DFT results

PBEsol on r2SCAN geometries gives the model's 36 Ti atoms bonded to six N in the electrode in a stack of TiN(001)/m-HfO2(010)/TiN(001) stack with 7.5 extra O atoms per nm² (remark: atoms' shifts narrowly missed their lab check; one small model of the interface) a mean initial-state Ti 2p binding-energy shift (relative to the mean line inside the electrode) of 0.09 eV, a lowest initial-state Ti 2p binding-energy shift (relative to the mean line inside the electrode) of -0.07 eV and a highest initial-state Ti 2p binding-energy shift (relative to the mean line inside the electrode) of 0.27 eV.